InMe3 adsorbed on hydroxylated wurtzite ZnO(10-10), with 3.0 terminal OH, 3.0 bridging OH and 3.0 H2O per nm², coverage 0.75 per nm², intact
functional: rev-vdW-DF2//r²SCAN+rVV10
remark: not checked against measurements; a bond of the surface opens
adsorption energy (negative if bound): -0.81 eV